Simulation summary

* MoS2, doped with 10^19 cm⁻³ Ta, grown at 700 °C with anion share 0.1: VASP (PBEsol with hybrid band edges) (remark: in holes, at the solubility limit) log₁₀(doping limit/cm⁻³) 19.74
* Cu5Hg2Ga5Cl24 (P2): r2SCAN meta-GGA V/N 26.0 Å³/atom
* theta-tantalum mononitride (P-6m2): r2SCAN meta-GGA crystal density 15.03 g/cm3, ΔE vs. competing phases 22 meV per atom, atomisation energy per atom 7.71 eV per atom, density of states at the Fermi level 0.03 per eV per atom; vs observed: TaN (hexagonal, P-62m): cohesive energy 7.8 eV per atom (atomization enthalpy at 298 K, thermochemical cycle); TaN (phase not stated): density 13.7 g/cm³ (bulk)
* CaHgO2 (R-3m): r2SCAN+rVV10 ΔE_f -1.96 eV per atom
* CsTh2Pa2As5(0001) slab (R-3m): DFT (PBE) work function 1.08 eV
* rubidium cadmium trichloride (Pnma): r2SCAN+rVV10 crystal density 3.80 g/cm3, ΔE vs. competing phases -26 meV per atom, atomisation energy per atom 3.05 eV per atom
* Cs2Ag2ZrTe4 (C222): HSE06 hybrid DFT calculated band gap E_g 1.98 eV
* HF with CC(F)(F)C(=O)O at 250 °C and 10000 Pa: B3LYP-D3(BJ) (remark: the pressure is the additive's, beside 1,000 Pa of HF) energy of the helper-mediated transition state (TS) on nitride -0.40 eV, E_TS (additive-assisted, on oxide) 0.24 eV